DFT results

According to rev-vdW-DF2//r2SCAN+rVV10, an inhibitor layer of methanesulfonic acid (bound by MeSO3H + NH2* → CH3SO3* + NH3) on amorphous Si$_{3}$N$_{4}$ surface with 4.3 NH$_{2}$ nm⁻² and 4.3 NH nm⁻² (lateral cell area: 1.16 nm²) (remark: r2SCAN+rVV10 missed its lab check on layers' densities and losses; one patch of a glass that a learned potential made; the slab has a lower form) has a reaction energy per added molecule (from 0 to 0.9 per nm²) of -1.02 eV, a reaction energy per added molecule (from 0.9 to 1.7 per nm²) of -0.97 eV, a reaction energy per added molecule (from 1.7 to 2.6 per nm²) of -0.73 eV, a reaction energy per added molecule (from 2.6 to 3.4 per nm²) of -0.75 eV and a reaction energy per added molecule (from 3.4 to 4.3 per nm²) of 0.10 eV. At the HSE06 (partly with r2SCAN force constants) + T-matrix and Boltzmann transport level, a Ta-for-C substitution in 4H-carborundum (4H polytype, C k site, charge state +1, Ta relaxed off-site, free-carrier scattering neglected, directionally averaged) (remark: the same calculation in r2SCAN missed its lab check on dopants that give free carriers; the defect's scattering is probably a little low; rough, as it's largely extrapolated to long waves; from a small supercell, whose images affect the defect strongly) shows a lattice thermal conductivity at 300 K (1e21 defects/cm³) of 30.8 W/(m K). At the vdW-DF2 level, BF$_{3}$/Ir(111), clean surface (associative (non-dissociative) adsorption at 0.98 nm⁻²) (remark: the same calculation in r2SCAN+rVV10 missed its lab check) shows an adsorption energy (negative if bound) of -0.21 eV. At the rev-vdW-DF2//r2SCAN+rVV10 level, (cyclopentadienyl)tris(dimethylamido)hafnium adsorbed on a full inhibitor layer of hexanethiol (bound by HexSH + OH* → C6H13S* + H2O; 4.2 per nm²), less one molecule per cell, on amorphous HfO$_{2}$ surface bearing 6.7 OH groups per nm² (lateral cell area: 1.19 nm²) (remark: not checked against measurements; one patch of a glass that a learned potential made; the reference layer relaxed to a lower form) shows a molecular adsorption energy (negative if bound) of -0.84 eV.